## Ni5CoSe12 (C2/m)
r2SCAN+rVV10 results
formation energy from the elements: -0.34 eV atom⁻¹

## Ba2HIO6 (Cm)
r2SCAN shifted to the HSE06 gap results
principal refractive index at 589 nm (8° from a): 1.83
RI at 589 nm (along b): 1.85
589 nm index of refraction with vibration direction nearly normal to (001): 1.86

## NaMgAsO4 (Pnma)
r2SCAN results
computed energy gap: 4.43 eV

## hexagonal GaN2Sc4Si (P-6m2, hexagonal)
r2SCAN results
average Bader volume of Sc: 10.3 Å^3
average Bader volume of Ga: 27.1 Å^3
average Bader volume of Si: 25.5 Å^3
average Bader volume of N: 14.5 Å^3

## tetragonal MnO6TaW (P4_2nm, tetragonal)
HSE06 results
computed energy gap: 1.72 eV

## hexagonal GaIrTi (P-62m, hexagonal)
r2SCAN results
computed energy gap: 0.00 eV

## rhombohedral Al2B2O7Sr (R32, rhombohedral)
r2SCAN results
valence-band hole effective mass within the ab plane: 16 mₑ
hole effective mass along c: 4.0 mₑ

## hexagonal AlB8Mg2Ta (P6/mmm, hexagonal)
r2SCAN results
average interband contribution to Im(ε) in the 800–2500 nm range: 20

## tetragonal CFe2GaRu (P4/mmm, tetragonal)
r2SCAN results
net magnetic moment μ: 0.00 Bohr magnetons per atom

## monoclinic BrO2SbZn (P2_1/m, monoclinic)
HSE06 results
computed direct band gap: 4.24 eV
computed Eg^SOC: 3.51 eV
computed lowest direct bandgap including spin-orbit interaction: 4.17 eV

## orthorhombic Cl4CoRb2 (Pnma, orthorhombic)
r2SCAN+U+rVV10 results
shortest Co–Cl distance: 2.26 Å
shortest Rb–Cl distance: 3.26 Å

## monoclinic CsSiTe3 (Cc, monoclinic)
r2SCAN+rVV10 results
energy separation between the two highest valence bands: 0.00 eV